First-principles data

We ran r2SCAN+rVV10 on potassium beryllium phosphide (KBe4P3) in #123 and found that its elastic shear modulus is 42.4 GPa and its elastic modulus is 102 GPa.
We ran r2SCAN+rVV10 on actinium copper antimonide (Ac3Cu3Sb4) in #220 and found that its heat of formation is -0.9 eV/atom.
We ran r2SCAN+rVV10 on rubidium titanium bromide (RbTiBr3) in #194 and found that its heat of formation is -1.7 eV/atom.
We ran DFT-PBE on lithium nickel boride (LiNiB) in #70 and found that its heat of formation is -0.2 eV/atom.
We ran DFT (r2SCAN) on barium copper oxide (BaCu3O4) in #123 and found that its mass density is 5.44 g/cc, its E_hull (compound itself excluded from the hull) is 23 meV/atom, its cohesion energy is 4.43 eV/atom and its density of states at the Fermi level is 0.20 per eV per atom.
When Ta2WGeC in #63 is calculated with DFT-PBE, the mass density is 14.39 g/cc, the E_hull (compound itself excluded from the hull) is 88 meV/atom, the cohesion energy is 7.56 eV/atom and the density of states at the Fermi level is 0.54 per eV per atom.
We ran DFT (r2SCAN) on barium cerium actinium oxide (Ba3CeAcO6) in #156 (remark: the magnetic order is undecided) and found that its largest site-resolved magnetic moment is 0.86 μB, its magnetization is 0.05 T and its FM stabilisation energy against the most favourable competing order is 0.0 meV per magnetic atom.
We ran hybrid DFT (HSE06) on LuY2O4I in #38 and found that its calculated Eg^dir is 5.58 eV, its mass density is 6.47 g/cc and its E_hull (compound itself excluded from the hull) is 35 meV/atom.